Simulation summary

Formula & Symmetry & System & Functional & Remark & Result \\
\hline
an adlayer of CO on Si/Ti-terminated C54-TiSi2(131) (axes a < b < c) & - & 1.11 nm² cell & rev-vdW-DF2 & - & work function (0.9 per nm²) 4.69 eV; mean Bader charge per adsorbate (0.9 per nm²) -1.08 e; work function (3.6 per nm²) 5.33 eV; mean Bader charge per adsorbate (3.6 per nm²) -1.00 e; work function (5.4 per nm²) 5.58 eV; mean Bader charge per adsorbate (5.4 per nm²) -0.35 e \\
adlayer of cod on Al-terminated θ-CuAl2(001) & - & 1.83 nm² cell, cod: 1,5-cyclooctadiene & rev-vdW-DF2 & - & work function (2.2 per nm²) 4.24 eV; mean Bader charge per adsorbate (2.2 per nm²) -1.30 e; work function (2.7 per nm²) 4.33 eV; mean Bader charge per adsorbate (2.7 per nm²) -1.28 e; work function (3.3 per nm²) 4.30 eV; mean Bader charge per adsorbate (3.3 per nm²) -1.26 e \\
CoSi$_2$ & Fm$\bar{3}$m, no. 225 & unsupported 0.61-nm-thick nanosheet with (111) faces, made, atomic layers: 6, termination: Si on Co (both surfaces), as-cut outer layer spacing: 0.77 Å, adsorbate: F (ordered, top surface), coverage: 8.2 atoms/nm² & r²SCAN & this method missed its lab check on elements' work functions; may not be converged in k-points & work function (mean of the top and bottom faces) 5.60 eV \\
H/W(110) with 3.5 H atoms nm⁻² adsorbed on the originally clean surface & - & cell area 0.85 nm² & r2SCAN+rVV10 & this method missed its lab check on level shifts & work function 4.83 eV; change in work function from the unmodified surface -0.11 eV \\
hydrogen adatom layer on (110)-oriented tetragonal-phase MoSi$_2$ with Mo/Si surface termination & - & A = 1.25 nm² & rev-vdW-DF2 & - & work function (0.8 per nm²) 4.63 eV; mean Bader charge per adsorbate (0.8 per nm²) -0.34 e; work function (2.4 per nm²) 4.61 eV; mean Bader charge per adsorbate (2.4 per nm²) -0.40 e; work function (5.6 per nm²) 5.18 eV; mean Bader charge per adsorbate (5.6 per nm²) -0.38 e \\
an adlayer of CN on Si/Ti-terminated Ti5Si3(0001) & - & 1.44 nm² cell & rev-vdW-DF2 & the surface itself rearranges; the program warned about an electronic state & work function (5.6 per nm²) 5.63 eV; mean Bader charge per adsorbate (5.6 per nm²) -1.73 e; work function (11.1 per nm²) 6.59 eV; mean Bader charge per adsorbate (11.1 per nm²) -1.57 e \\
an adlayer of acac on Al/Ni-terminated NiAl(110) & - & 1.64 nm² cell, acac: acetylacetonate & rev-vdW-DF2 & - & work function (2.4 per nm²) 3.18 eV; mean Bader charge per adsorbate (2.4 per nm²) -1.01 e; work function (3.0 per nm²) 2.95 eV; mean Bader charge per adsorbate (3.0 per nm²) -1.02 e; work function (3.7 per nm²) 2.66 eV; mean Bader charge per adsorbate (3.7 per nm²) -1.09 e \\
Os & P6$_3$/mmc, no. 194 & unsupported 0.69-nm-thick nanosheet with (11$\bar{2}$0) faces, made, number of atomic layers N = 5 & PBEsol on rescaled r2SCAN geometries & this method missed its lab check on elements' work functions & work function 4.90 eV \\
one Rh atom on substrate-free graphene with a complex of one C vacancy and 3 N substitutionals on its rim sites & - & adatom at its adsorption site, supercell with 71 sheet atoms & r2SCAN+rVV10 & - & work function (on the atom's side) 3.88 eV \\
TiN(111), with a full layer of O in the places of the next N, after adsorbing 6.5 F per nm² & - & 0.93 nm² cell & RPBE//r2SCAN+rVV10 & a rebuilt layer, which a real surface needn't reach & work function 6.09 eV; change in work function from the unmodified surface 0.72 eV \\
an adlayer of BH on Pt(111) & - & 1.29 nm² cell & rev-vdW-DF2 & - & work function (14.8 per nm²) 5.22 eV; mean Bader charge per adsorbate (14.8 per nm²) 0.46 e \\
TiSi(210) slab (bulk axes b < c < a) with a layer of Br adatoms on its Si-terminated surface & - & A = 0.97 nm² & rev-vdW-DF2 & - & work function (1.0 per nm²) 5.05 eV; mean Bader charge per adsorbate (1.0 per nm²) -0.53 e; work function (2.1 per nm²) 5.35 eV; mean Bader charge per adsorbate (2.1 per nm²) -0.50 e; work function (4.1 per nm²) 5.79 eV; mean Bader charge per adsorbate (4.1 per nm²) -0.48 e \\
NH$_3$* on Al-terminated γ-TiAl(110) & - & A = 1.37 nm² & rev-vdW-DF2 & - & work function (0.7 per nm²) 3.58 eV; mean Bader charge per adsorbate (0.7 per nm²) -0.06 e; work function (2.9 per nm²) 2.22 eV; mean Bader charge per adsorbate (2.9 per nm²) -0.11 e; work function (4.4 per nm²) 1.94 eV; mean Bader charge per adsorbate (4.4 per nm²) -0.16 e \\
AsNb & I4$_1$md, no. 109 & unsupported 1.18-nm-thick nanosheet with (001) faces, made, 8 atomic planes, different top and bottom terminations (top: Nb), ordered array of 8.3 O adatoms per nm² on the upper surface & PBEsol on rescaled r2SCAN geometries & this method missed its lab check on elements' work functions & work function (mean of the top and bottom faces) 5.19 eV \\
an adlayer of MeCp on Si-terminated HfSi(210) (axes b < c < a) & - & 1.07 nm² cell & rev-vdW-DF2 & - & work function (0.9 per nm²) 4.03 eV; mean Bader charge per adsorbate (0.9 per nm²) -0.53 e; work function (1.9 per nm²) 3.86 eV; mean Bader charge per adsorbate (1.9 per nm²) -0.55 e; work function (2.8 per nm²) 3.69 eV; mean Bader charge per adsorbate (2.8 per nm²) -0.57 e \\
pseudomorphic Co on Os(0001) & - & 3 monolayers & r2SCAN+rVV10 & - & work function 4.37 eV; shortest distance from the first layer to substrate Os 2.58 Å; Bader charge per atom of the first layer 0.11 e; magnitude of the top layer's Hirshfeld spin moment per atom 2.03 μB; top layer's d-band centre relative to the Fermi level -1.87 eV \\
one K atom on free-standing pristine monolayer 1H-NbS2 & - & where it lands, in a periodic sheet of 48 atoms & rev-vdW-DF2 & - & work function (on the atom's side) 4.73 eV \\
an adlayer of CH3O on Si-terminated tetragonal WSi2(112) & - & 1.24 nm² cell & rev-vdW-DF2 & the surface itself rearranges & work function (8.0 per nm²) 3.52 eV; mean Bader charge per adsorbate (8.0 per nm²) -0.82 e; work function (9.6 per nm²) 3.22 eV; mean Bader charge per adsorbate (9.6 per nm²) -0.82 e \\
Ta & Im-3m & free-standing 0.79 nm diameter [100] nanowire, 9 atoms per repeat & r²SCAN & this method missed its lab check on elements' work functions; magnetic here, unlike the bulk, perhaps spuriously & work function 3.96 eV \\
pseudomorphic Fe overlayer on Rh(111) & - & 1 ML film & r2SCAN+rVV10 & the slab's magnetism may be an artefact & work function 4.70 eV; shortest distance from the first layer to substrate Rh 2.57 Å; Bader charge per atom of the first layer 0.25 e; magnitude of the top layer's Hirshfeld spin moment per atom 3.12 μB; top layer's d-band centre relative to the Fermi level -1.31 eV \\
free-standing pristine graphene, at 4% biaxial tension & - & - & r2SCAN+rVV10 & - & work function 4.60 eV \\
pseudomorphic Cu overlayer on Rh(110) & - & 2 ML & r2SCAN+rVV10 & the slab's magnetism may be an artefact & work function 4.25 eV; shortest distance from the first layer to substrate Rh 2.66 Å; Bader charge per atom of the first layer 0.09 e; magnitude of the top layer's Hirshfeld spin moment per atom 0.00 μB; top layer's d-band centre relative to the Fermi level -2.20 eV \\
an adlayer of CH3O on Ni/Si-terminated NiSi(010) (axes b < a < c) & - & 1.16 nm² cell & rev-vdW-DF2 & the surface itself rearranges; may be far too high, as forms that rebuild the surface were set aside & work function (10.4 per nm²) 2.67 eV; mean Bader charge per adsorbate (10.4 per nm²) -0.82 e \\
an adlayer of Cp on Co/Si-terminated CoSi(100) & - & 1.56 nm² cell & rev-vdW-DF2 & lies above a mixture of thinner and denser layers in rev-vdW-DF2 & work function (3.2 per nm²) 4.23 eV; mean Bader charge per adsorbate (3.2 per nm²) -0.61 e \\
an adlayer of atomic Br on Si-terminated Mo3Si(110) & - & 1.35 nm² cell & rev-vdW-DF2 & the surface itself rearranges; at best metastable in rev-vdW-DF2 & work function (11.1 per nm²) 5.25 eV; mean Bader charge per adsorbate (11.1 per nm²) -0.47 e \\
pseudomorphic Os overlayer on Ta(110) & - & 1 ML film & r2SCAN+rVV10 & - & work function 4.53 eV; shortest distance from the first layer to substrate Ta 2.56 Å; Bader charge per atom of the first layer -0.64 e; magnitude of the top layer's Hirshfeld spin moment per atom 0.00 μB; top layer's d-band centre relative to the Fermi level -1.46 eV \\
Br/NbSi$_2$(10$\bar{1}$2) adlayer system with atomic Br on the Si termination & - & A = 1.53 nm² & rev-vdW-DF2 & the surface itself rearranges & work function (6.5 per nm²) 4.99 eV; mean Bader charge per adsorbate (6.5 per nm²) -0.57 e; work function (7.8 per nm²) 5.25 eV; mean Bader charge per adsorbate (7.8 per nm²) -0.56 e; work function (9.1 per nm²) 5.24 eV; mean Bader charge per adsorbate (9.1 per nm²) -0.55 e \\
Al$_3$Sc & Pm$\bar{3}$m, no. 221 & unsupported 1.02-nm-thick nanosheet with (100) faces, made, 5-atomic-layer slab with two Al-terminated surfaces & RPBE on rescaled r2SCAN geometries & this method missed its lab check on elements' work functions & work function 4.27 eV \\
AlIr & Pm$\bar{3}$m, no. 221 & free-standing [110] nanowire (d = 1.21 nm), 36-atom Al$_{18}$Ir$_{18}$ repeat unit & RPBE on rescaled r2SCAN geometries & this method missed its lab check on elements' work functions & work function 4.45 eV \\
H/Pd(111) with 1.3 H atoms nm⁻² adsorbed on the originally clean surface & - & cell area 0.79 nm² & RPBE//r2SCAN+rVV10 & its electronic state is in doubt; r2SCAN+rVV10 missed its lab check on level shifts; r2SCAN+rVV10's magnetism here may be an artefact & work function 5.05 eV; change in work function from the unmodified surface 0.03 eV \\
O adatoms on the Si-terminated (011) surface of MnP-type RhSi (axes b < a < c) & - & A = 1.58 nm² & rev-vdW-DF2 & the surface itself rearranges; may be far too high, as forms that rebuild the surface were set aside & work function (8.8 per nm²) 6.35 eV; mean Bader charge per adsorbate (8.8 per nm²) -1.46 e; work function (10.1 per nm²) 6.37 eV; mean Bader charge per adsorbate (10.1 per nm²) -1.44 e; work function (13.9 per nm²) 6.37 eV; mean Bader charge per adsorbate (13.9 per nm²) -1.46 e \\
pseudomorphic Ti on Nb(100) & - & 3 monolayers & r2SCAN+rVV10 & - & work function 3.40 eV; shortest distance from the first layer to substrate Nb 2.84 Å; magnitude of the top layer's Hirshfeld spin moment per atom 0.44 μB; top layer's d-band centre relative to the Fermi level 1.06 eV \\